Computed values

At the PBEsol on HSE06 geometries level, Mg on Zr's site next to N on O's site in monoclinic ZrO2 (P21/c) (charge +2, spin 1/2, on the O site with 3 Zr at a mean 2.09 Å, about C1 symmetry, nucleus: O with 1 N at 1.31 Å and 2 Zr at 2.17 to 2.47 Å, 1.31 Å from the atom with the most spin) shows an isotropic ¹⁷O hyperfine coupling a of -9.17 MHz, an axial ¹⁷O hyperfine coupling b (A∥ = a + 2b) of -36.1 MHz, a quadrupole coupling eQVzz/h of ¹⁷O of -10.7 MHz and a net spin on the atom (in its Voronoi cell) of 0.216 electrons.
At the ωB97X-D3(BJ) level, the vapor-phase ligand metathesis of SiH<sub>2</sub>(CH<sub>3</sub>)<sub>2</sub> with AlH<sub>3</sub> giving SiH<sub>3</sub>CH<sub>3</sub> and AlH<sub>2</sub>(CH<sub>3</sub>) shows a Si-C distance (reacting bond in the first reactant) of 1.87 Å, a Si-C Mayer bond order (reacting bond in the first reactant) of 1.10, a Hirshfeld charge on the Si in the first reactant of 0.34 e, a Al-H distance (reacting bond in the second reactant) of 1.59 Å, a Al-H Mayer bond order (reacting bond in the second reactant) of 0.95 and a Hirshfeld charge on the Al in the second reactant of 0.49 e.
According to rev-vdW-DF2 with HSE06 band edges, W on Al's site in Al8SbAs7 (F-43m) (an ordered alloy, on the 16e site with 3 As + 1 Sb neighbours at a mean 2.49 Å, with the pure elements as reservoirs) (remark: not checked against measurements) has a formation energy with Fermi level in mid gap of 3.90 eV and a most stable charge with Fermi level in mid gap of 1 e.
At the r2SCAN+rVV10//rev-vdW-DF2 level, the reaction HfCp2* + H* → Hf(Cp)* + CpH* on Hf/N-terminated HfN(100) (remark: the same calculation in rev-vdW-DF2 missed its lab check; only an estimate, as no saddle converged) shows an activation barrier from the separately adsorbed reactants of 3.02 eV.
According to r2SCAN ΔSCF on r2SCAN+rVV10 geometries, an O atom (in O4Ru; bonded to Ru; one of 2 alike) of reacted RuO4 (turned into CH3O4Ru (with CH3 from the slab, on Si)) on low-cristobalite SiO<sub>2</sub>(101) with surface Si–CH<sub>3</sub> species at an areal density of 4.9 nm⁻² (coverage 0.61 per nm²) (remark: its lab check passed, but had no case like this; other products may be lower; less sure, as electrons probably drifted into a level that the hole pulls down) has a core-level O 1s binding energy (from the vacuum level of the adsorbate-free surface, calibrated to one measured line) of 536.93 eV, a core-level O 1s binding-energy shift (relative to the substrate's own line) of 0.10 eV and a final-state (screening) part of the O 1s shift (relative to the substrate's own line) of -1.84 eV.
According to r2SCAN on HSE06 geometries, the Sc<sub>Hf</sub>–W<sub>Hf</sub> pair in hafnium zirconium oxide (HfZrO<sub>4</sub>) (Pc) (polar orthorhombic phase, Hf and Zr in alternate (001) planes, charge 0, spin 1/2, about C1 symmetry, nucleus: Hf with 7 O at 2.03 to 2.26 Å, 3.8 Å from the atom with the most spin) (remark: hardly checked against measurements for such a metal; the isotropic part lacks core polarization) has an isotropic ¹⁷⁷Hf hyperfine coupling a of 3.08 MHz and an axial ¹⁷⁷Hf hyperfine coupling b (A∥ = a + 2b) of 0.33 MHz.
According to r2SCAN+rVV10, a gain peak (mostly the up-and-down vibration of H bonded to three Mo) in the infrared difference spectrum (after less before, reacting groups only, field normal to the surface, 20 cm-1 line width) of the step H2 → H* + H* (H2 dissociates at a bond to H) on O/Mo(110) (2×1), 0.5 ML in threefold hollow sites (1.1 nm² cell) (remark: such values missed their lab check in r2SCAN+rVV10; the product may have lower forms) has a harmonic wavenumber of 1342 cm-1.
At the rev-vdW-DF2 level, atomic H adsorbed on PtSi(011) (indexed with b < a < c, Si termination) pre-dosed to 2.5 H per nm² (1.58 nm² cell) shows a shortest bond from adsorbate H to surface Si of 1.49 Å.
According to rev-vdW-DF2, the reaction Zr(CH3)(Cp)* → Zr(CH3)* + (Cp)* on Al-terminated D023-ZrAl3(110) (remark: this method missed its lab check) has an activation barrier from the adsorbed reactant of 2.40 eV.
According to LAK on r2SCAN geometries, an In atom (with a share of the trapped electrons; neighbours O at 2.14, 2.31, 2.31 and 2.45 Å; nearest metal In at 2.91 Å; 4.28 Å from the defect) at interstitial H (charge -1; as a hydroxyl; nearest metals Ga at 2.7 Å, Ga at 2.7 Å, In at 2.8 Å, In at 2.8 Å and Ga at 3.2 Å) in amorphous indium gallium oxide with an atomic In:Ga ratio of 3:1 (remark: such values missed their lab check, which had only other elements; a learned potential made the glass; metals trap two of the electrons, and in HSE06 such forms are almost never as stable as charge +1; includes a lasting rearrangement of the glass; the sign means little, as η is near 1) has a quadrupole coupling C_Q of ¹¹⁵In of -338 MHz and a field-gradient asymmetry η of 0.97.
At the rev-vdW-DF2 level, the band of the Hf-O stretch of OH bonded to Hf (3 modes per cell) on OH-covered monoclinic HfO<sub>2</sub>(-111) (2.3 terminal OH nm⁻², 2.3 bridging OH nm⁻²) (1.3 nm² cell) (remark: not checked against measurements) shows an infrared intensity (per cell, field normal to the surface) of 78 km/mol.
According to r2SCAN+rVV10, a surface O atom (bonded to 2 Zn, and to Sn of the adsorbate; 0.2 Å above the adsorbate-free surface's top heavy atom) beside the adsorbed product of the step O-H* + SnMe(NMe2)3 → O-SnMe(NMe2)2* + HNMe2 on (0001)-oriented wurtzite-phase ZnO, surface-hydroxylated to 5.6 bridging OH groups/nm² (coverage 0.92 per nm²) (remark: the slab has an unscreened polarization field; the product may have lower forms) has a shortest bond length O-Zn of 1.98 Å, a longest bond length O-Zn of 2.18 Å and a bond length O-Sn (to the adsorbate) of 2.00 Å.